Simulation summary

We ran r2SCAN on VNb2N3 (No. 8) and found that its average distance from the V site to its 6 nearest neighbors is 2.159 Å.